Calculations on MnAu in #221 with PBEsol (remark: not the ground state) yield a density of electronic states g(E) within roughly 0.2 eV on either side of the Fermi level of 0.609 states/eV per atom, a mean Fermi velocity ⟨v$_F$⟩ of 6.236 10⁵ m/s, a spin polarisation of the electronic states near the Fermi level of -48.69 % and a largest local magnetic moment (spin contribution) of 3.830 μB. Experiment gives MnAu (phase not stated) an ordered moment of 4.6 μB (for Mn, neutron diffraction).